Simulation summary

Crystal; Space group; Method; Shortest Zr–X distance (X in the first shell) [Å]; Longest Zr–neighbour distance in the first coordination sphere [Å]
monoclinic ZrO2; P2_1/c; PBEsol; 2.052; 2.251
CaCu2ZrS4; Pc; PBEsol; 2.563; 2.827